Computed values

Task: estimate the r2SCAN+rVV10 result for Ca<sub>2</sub>Mg(CO<sub>3</sub>)<sub>3</sub> in P-3c1.
Answer: net magnetic moment μ 0.00 μ_B/atom

Q: What does HSE06 give for K2SnSe3 in P-1?
A: The net magnetic moment μ is 0.00 μ_B/atom.

Task: estimate the HSE06+D3 result for Ag2Al2Se3S in C2.
Answer: net magnetic moment μ 0.00 μ_B/atom

Task: estimate the r2SCAN+rVV10 result for K<sub>3</sub>AuGe<sub>4</sub> in Pmmn.
Answer: net magnetic moment μ 0.00 μ_B/atom

Task: estimate the r2SCAN+U result for 2H-AgFeO2 in P63/mmc.
Answer: net magnetic moment μ 0.00 μ_B/atom

Task: estimate the r2SCAN+rVV10 result for AlV<sub>4</sub>Te<sub>8</sub> in F-43m.
Answer: net magnetic moment μ 0.54 μ_B/atom

Q: What does r2SCAN give for TbPtSn in P-62m (remark: 4f moments left out)?
A: The net magnetic moment μ is 0.00 μ_B/atom.

Task: estimate the r2SCAN+rVV10 result for chalcopyrite MgSnSb<sub>2</sub>.
Answer: net magnetic moment μ 0.00 μ_B/atom